Simulation summary

## Bi₂OS₂ (space group No. 129), F_S center, site 2c at 0.25 0.25 0.81, in the growth that favours it most
r2SCAN+rVV10 with HSE06 band edges results
remark: further charges may be stable
formation energy with Fermi level in mid gap: 0.08 eV

## diamond cubic Si (space group Fd-3m), Gd on Si's site
r2SCAN with HSE06 band edges results
remark: 4f levels left out
transition level above valence band (+1/0): 0.45 eV
transition level below conduction band (+1/0): 0.70 eV
transition level above valence band (0/-1): 0.71 eV
transition level below conduction band (0/-1): 0.44 eV

## ZnIrCl6 (space group C2)
r2SCAN+rVV10 results
field gradient Vzz (Ir): 4.18 ×10²¹ V/m²
field gradient's asymmetry (Ir): 0.01

## AuLaPb (space group No. 194), 197Au Mössbauer resonance
DFT (r2SCAN) results
quadrupole splitting (Au): 2.77 mm/s
field gradient Vzz (Au): 26.1 ×10²¹ V/m²
field gradient's asymmetry (Au): 0.00